Calculated properties

Compound, Space group, Method, Result, observed
tetragonal La2Pd4Al3Si (lanthanum palladium aluminum silicide), "P-4m2, #115", r²SCAN, real part of the dielectric function at 633 nm -6.9; absorptive part ε2 of the complex permittivity for 633 nm light 13, -
tetragonal Ca-Pt-In-Al compound Ca2Pt5InAl2, "P4/mbm, #127", r²SCAN, plasma frequency 4.97 eV; Fermi velocity vF (rms) 7.24 ×10⁵ m/s; figure of merit ρ0λ 15.5 ×10⁻¹⁶ Ω m²; minimum plasma frequency 4.04 eV; max. plasma freq. 6.45 eV; ρλ product along the best axis 10.5 ×10⁻¹⁶ Ω m², -
monoclinic B2S3, "Cc, #9", r²SCAN, energy above the convex hull 80 meV atom⁻¹; crystal binding energy relative to isolated atoms 4.67 eV atom⁻¹; density 2.75 g/cm³, "B2S3 (amorphous, vitreous): density 1.55 g/cm³; B2S3 (phase not stated): cohesive energy 4.4 eV per atom (heats of formation)"
monoclinic Ag5Si2Te7, "Cc, #9", r²SCAN+rVV10, distance between the nearest silicon and tellurium atoms 2.50 angstrom; distance between the nearest silver and tellurium atoms 2.71 angstrom, -